Calculated properties

PBEsol run on CoSi [Fm-3m] finished: E_form = 0.0 eV atom⁻¹; vs experiment: CoSi (P213): formation enthalpy -100 kJ/mol (298 K)